{"formula": "Si(111), with one H on each top Si atom", "case": "etch step (*Si)Ge(OH)3 → *Si(OH) + Ge(OH)2(g) (Ge(OH)2 leaving), 1.15 nm² cell", "xc": "transition-state theory on ωB97M-V//r²SCAN+rVV10", "remark": "r2SCAN+rVV10 missed its lab check on barriers", "lg(k/s⁻¹) for passage over the barrier at 25 °C": -6.4, "lg(k/s⁻¹) for passage over the barrier at 250 °C": 1.7, "lg(k/s⁻¹) for passage over the barrier at 600 °C": 5.9}
{"formula": "β-Si3N4", "sg": "P63/m", "case": "interstitial Pt, charge +1, spin 1/2, about Ci symmetry, nucleus: Si with 4 N at 1.71 to 1.77 Å, 2.84 Å from the atom with the most spin, mean of 2 alike", "xc": "DD-PBE0 on HSE06 geometries", "remark": "the isotropic part lacks core polarization", "²⁹Si isotropic hf coupling (A_xx + A_yy + A_zz)/3 [MHz]": -1.18, "silicon-29 dipolar hyperfine coupling constant (A∥ − A_iso)/2 [MHz]": -0.56}